Computed values

CuV5O12 (C2/m) by r2SCAN+U -> D_calc 4.37 g/cm^3, energy above the lowest-energy combination of other phases 35 meV/atom
LaBiAl2O6 (Imm2) by DFT-r2SCAN -> D_calc 7.52 g/cm^3, energy above the lowest-energy combination of other phases 34 meV/atom, E_coh 5.98 eV/atom
MgV4Ru5 (P4/mmm) by DFT-r2SCAN -> D_calc 8.89 g/cm^3, energy above the lowest-energy combination of other phases 7 meV/atom, E_coh 5.53 eV/atom, electronic density of states at the Fermi level N(E_F) 0.74 per eV per atom
Y4CuTe8 (Pc) by r2SCAN+rVV10 -> D_calc 6.30 g/cm^3, energy above the lowest-energy combination of other phases 25 meV/atom, E_coh 4.47 eV/atom, electronic density of states at the Fermi level N(E_F) 0.14 per eV per atom